## InGaZnO₄ with an amorphous structure, O atom (neighbours Ga at 1.82 Å (which has 4 O), Zn at 1.97 Å (3 O), In at 2.09 Å (5 O); 2.41 Å from the defect) at an O vacancy (charge 0; the missing O was bonded to 1 In, 1 Ga and 1 Zn; nearest metals Zn at 1.7 Å, Ga at 1.7 Å, In at 2.5 Å, Ga at 2.6 Å and In at 2.9 Å)
r2SCAN with half a core hole results
remark: such values missed their lab check; a learned potential made the glass; includes a lasting rearrangement of the glass
shift of the onset of the O K-edge absorption (relative to the same atom without the defect): -0.36 eV
shift of the centroid of the O K-edge absorption (relative to the same atom without the defect): 0.14 eV

## beta-Si3N4 (P63/m), Si on N's site next to a vacancy of N, in its lowest form at each charge
DFT-HSE06 results
remark: the supercell may bias an open shell's anisotropy; its two charges lie on unlike sites or axes; not checked against measurements
transition level above the valence band top at a hydrostatic volume change of -1.5% (+1/0): 1.884 eV
transition level above the valence band top at a hydrostatic volume change of +1.5% (+1/0): 1.820 eV
transition level above the valence band top at -2% biaxial strain in the (001) plane (+1/0): 1.554 eV
transition level above the valence band top at +2% biaxial strain in the (001) plane (+1/0): 2.158 eV
transition level above the valence band top at -1% strain under uniaxial stress along [100] in the most favourable orientation (+1/0): 1.672 eV
transition level above the valence band top at +1% strain under uniaxial stress along [100] in the most favourable orientation (+1/0): 1.669 eV

## low quartz (silica), Irᵢ, overall spin moment 0 μB when the defect charge is -1, 1 μB when it is -2, metastable arrangement when it is -1
DFT-r2SCAN results
remark: such barriers missed their lab check, and real ones can be far lower
classical capture barrier from the configuration-coordinate curves (electron capture at charge -1): 0.00 eV
Marcus capture barrier (electron capture at charge -1): 0.00 eV

## the gas-phase reaction Ti(MeCp)(NMe2)3 → Ti(MeCp)H(NMe2)2 + MeN=CH2
CCSD(T)//PBE0-D3(BJ) results
remark: not checked against measurements
activation enthalpy at 298 K (one step): 210.6 kJ/mol

## dissociation of adsorbed SiHF₃ into adsorbed SiF₃ and adsorbed H on the Si-terminated (021) surface of C49-TiSi₂ (indexed with a < c < b)
RPBE//rev-vdW-DF2 results
remark: the saddle is mainly another motion than the bond's breaking
activation barrier from the adsorbed reactant: 0.50 eV
energy of the transition state relative to the gas-phase reactant: 0.56 eV

## t-ZrO₂:Ca (P42/nmc) with 3.12% Ca on the cation sublattice and 1.56% charge-compensating V_O on the O sublattice, film constrained in plane to the (111) net of the polar phase, biaxially strained by -2%, own lowest-energy orientation, alloy modeled by one Zr₃₁CaO₆₃ SQS
r2SCAN+rVV10 results
density: 6.016 g/cm³
effective polar phonon frequency: 220 cm-1

## AlEt3 adsorbed on amorphous Al2O3 with 7.2 OH per nm², coverage 0.90 per nm², intact
HSE06-D3//r2SCAN+rVV10 results
remark: not checked against measurements; one small patch, and a learned potential made the glass; counts from the monomer, though the vapour can be largely dimers; the surface is metastable, as it has a lower form
adsorption energy (negative if bound): -2.06 eV

## the gas-phase protolysis SiBr4 + HCl → SiBr3Cl + HBr
transition-state theory with Eckart tunneling on ωB97M-V//ωB97X-D3(BJ) results
remark: this method missed its lab check on rates
log10 of the reaction probability per collision (100 °C, high-pressure limit): -26.8
log10 of the reaction probability per collision (200 °C, high-pressure limit): -21.9
log10 of the reaction probability per collision (300 °C, high-pressure limit): -18.6
log10 of the reaction probability per collision (400 °C, high-pressure limit): -16.3

## dissociation of adsorbed CH₃CH₂CH₂CH into adsorbed CH₃CH₂CH₂C and H on Ru(101̄1)
harmonic transition-state theory on RPBE//rev-vdW-DF2 results
log10 of the forward rate constant in s⁻¹ (200 °C): 10.3
log10 of the forward rate constant in s⁻¹ (300 °C): 10.8
log10 of the forward rate constant in s⁻¹ (400 °C): 11.2
log10 of the backward rate constant in s⁻¹ (300 °C, per site at unit coverages): 3.8

## otherwise clean Ge(001)-2×1, reaction SiCl2* → SiCl* + Cl* (decomposition of an adsorbed fragment; the group's Cl moves to a surface Ge atom that is bonded to its site) bridging neighbouring atoms of two dimers in one row (Ge and Ge), 2.56 nm² cell
transition-state theory on rev-vdW-DF2//r2SCAN+rVV10 results
remark: r2SCAN+rVV10 missed its lab check on barriers
log10 of the rate constant of crossing the barrier in s⁻¹ (300 °C): 7.6
log10 of the rate constant of crossing the barrier in s⁻¹ (400 °C): 8.3
log10 of the rate constant of crossing the barrier in s⁻¹ (500 °C): 8.9

## gaseous AlOCl, name: chlorooxoaluminium
binary-encounter-Bethe (BEB) theory on Hartree-Fock orbitals with an ωB97M-V threshold results
remark: not checked against measurements
total electron-impact ionization cross section at 12 eV: 0.365 Å²
total electron-impact ionization cross section at 15 eV: 1.14 Å²
total electron-impact ionization cross section at 20 eV: 2.91 Å²
total electron-impact ionization cross section at 30 eV: 5.24 Å²
total electron-impact ionization cross section at 50 eV: 7.12 Å²
total electron-impact ionization cross section at 70 eV: 7.51 Å²

## pair of neutral Ag and Sn atoms in vacuum, most stable electronic state found, plus sign indicates excess positive charge on the Sn side
scalar-relativistic r2SCAN results
dipole moment (0.8 Å apart): 1.19 D
dipole moment (0.9 Å apart): 0.28 D
dipole moment (1 Å apart): -0.12 D
dipole moment (1.1 Å apart): 0.12 D
dipole moment (1.2 Å apart): 0.79 D
dipole moment (1.3 Å apart): 0.53 D

## F-terminated Si₀.₅Ge₀.₅(100)-(2×1) surface with one F per dimer atom, etch step F2(g) → F (on a further Ge) + F (on its neighbour Si and the site's own Ge), with the surface's Si-Ge (the named bond) parted (the first reaction of F2 near the Ge-Si back bond of (*Si)2(*SiF)GeF), at a site where one Si atom starts bonded to Si at 2.35, Ge at 2.39, Ge at 2.40, Ge at 2.40 Å, 1.22 nm² cell
transition-state theory on RPBE//r2SCAN+rVV10 results
remark: r2SCAN+rVV10 missed its lab check on barriers; another bond may react more easily; one random arrangement of the alloy
log10 of the rate of crossing the barrier in s⁻¹ (from the gas at 1 Torr, per free site, 25 °C): -2.1
log10 of the rate of crossing the barrier in s⁻¹ (from the gas at 1 Torr, per free site, 250 °C): 0.2
log10 of the rate of crossing the barrier in s⁻¹ (from the gas at 1 Torr, per free site, 600 °C): 1.5

## gas-phase reaction CH3CH(CH3)CH(CH3)CH3 → CH3CH(CH3)CHCH3 + CH3
a collision-limit estimate on PBE0-D3(BJ) with Lindemann falloff results
remark: not checked against measurements
log10 of an upper bound on the rate constant in s⁻¹ (300 °C, in 100 Pa of N2): -11.8

## pair of neutral Xe and Ba atoms in vacuum, lowest electronic state identified
scalar-relativistic r2SCAN results
highest occupied orbital energy (1.4 Å apart): -2.51 eV
highest occupied orbital energy (1.5 Å apart): -2.78 eV
highest occupied orbital energy (1.6 Å apart): -2.95 eV
highest occupied orbital energy (1.8 Å apart): -3.12 eV
highest occupied orbital energy (2 Å apart): -2.89 eV
highest occupied orbital energy (2.2 Å apart): -2.79 eV

## Al (Fm-3m), As on Al's site at the intrinsic stacking fault on (111)
r2SCAN (VASP) results
Bader charge of As (on the site nearest the fault plane): -1.5 e
shortest As-Al distance (on the site nearest the fault plane): 2.827 Å
displacement of As off its site (on the site nearest the fault plane): 0.05 Å
Bader charge of As (far from the fault): -1.5 e
shortest As-Al distance (far from the fault): 2.848 Å
displacement of As off its site (far from the fault): 0.00 Å

## amorphous In-Ga-Zn oxide (In:Ga:Zn = 2:1:1), In atom (with a share of the trapped electrons; neighbours O at 2.03, 2.10 and 2.16 Å; nearest metal Zn at 2.67 Å; 1.83 Å from the defect) at an O vacancy (charge 0; the missing O was bonded to 3 In and 1 Zn; nearest metals Zn at 1.7 Å, In at 1.8 Å, In at 2.2 Å, In at 2.6 Å and Zn at 3.5 Å)
HSE06 on r2SCAN geometries results
remark: such values missed their lab check, which had only other elements; a learned potential made the glass
quadrupole coupling C_Q of ¹¹⁵In: -236 MHz
field-gradient asymmetry η: 0.44

## one chlorine atom introduced into the amorphous Ti₃₇Al₂₇C₃₆ structure, in one cell, at the highest saddle of the easiest endless path, with nearby atoms Al 2.22, Al 2.26, Ti 2.35, Al 2.54 Å away, without zero-point energy
PBEsol on rescaled r2SCAN geometries results
remark: not checked against measurements; for H in metallic glasses such barriers are mostly above the measured ones; a learned potential made the glass
activation energy of permeation (per atom, from Cl2 gas): 1.68 eV

## gas-phase dissociative ionization e⁻ + iPrCp → C8H10 (SMILES CC(C)C1=CC=C[C]1) + H⁺ + 2 e⁻, parent molecule: isopropylcyclopentadienyl radical
PBE0-D3(BJ)//ωB97X-D3(BJ) results
remark: not checked against measurements
thermochemical threshold energy at 0 K: 18.37 eV

## B- and P-doped silica glass with B:P:Si = 3:2:14 (simulated as Si₂₈B₆P₄O₇₅), reaction B-O + NH3 → B-NH2 + H-O of one molecule with one B-O bond, attack on B with 3 O ligands, at one bond of length 1.37 Å selected for a low TS, leaving O attached to 1 B and 1 Si at 144° relative to the bond
PBE0-D3(BJ) on r2SCAN+rVV10 geometries results
remark: the glass is a bond-switching model; the highest of 3 saddles
calculated gap of the cell at Γ (at the transition state): 7.62 eV

## bond scission of adsorbed Al(CH₃)F that gives AlF* and CH₃* on the Al-terminated (110) surface of Al₃Ta
optB88-vdW//rev-vdW-DF2 results
remark: this method puts whole depositions too far uphill
reaction energy (each species adsorbed separately): 0.83 eV

## bare Cu(111) versus AlN(0001), with NH₂ on three in four of the top Al atoms and NH₃ on the rest, initial uptake of tetrakis(ethylmethylamido)hafnium with no inhibitor, p_precursor = 10 Pa
transition-state theory on r2SCAN+rVV10 (no better than guessing on published processes) results
remark: this method missed its lab check on sticking probabilities; first steps on ideal surfaces, not a film's selectivity; this approach missed its lab check on selectivity; uptake on Cu(111) may be too high
log10 of the uptake rate on Cu(111) over that on AlN (150 °C): 8.9
log10 of the uptake rate on Cu(111) over that on AlN (250 °C): 8.9
log10 of the uptake rate on Cu(111) over that on AlN (350 °C): 8.8

## amorphous In-Ga-Zn oxide (In:Ga:Zn = 1:3:2), Ga atom (neighbours O at 1.81, 1.84, 1.86 and 1.87 Å; nearest metal Ga at 3.11 Å; 4.71 Å from the defect) at an O vacancy holding one H (charge 0; as H on metal; the missing O was bonded to 2 Ga and 1 Zn; nearest metals Ga at 1.6 Å, Ga at 1.9 Å, Zn at 2.2 Å, Ga at 3.2 Å and Ga at 3.3 Å)
LAK on r2SCAN geometries results
remark: not checked against measurements; a learned potential made the glass; the isotropic part lacks core polarization; this form is never the stable one in HSE06
isotropic ⁶⁹Ga hyperfine coupling: 43.0 MHz
principal ⁶⁹Ga hyperfine value (smallest in size): 40.4 MHz
principal ⁶⁹Ga hyperfine value (middle in size): 40.9 MHz
principal ⁶⁹Ga hyperfine value (largest in size): 47.6 MHz

## interstitial Cl in amorphous In-Ga-Zn oxide (In:Ga:Zn = 2:3:1), Fermi level at the conduction band minimum, against ½Cl2
DFT-r2SCAN results
remark: a learned potential made the glass; not checked against measurements
standard deviation over sites of the formation energy (charge -1): 0.44 eV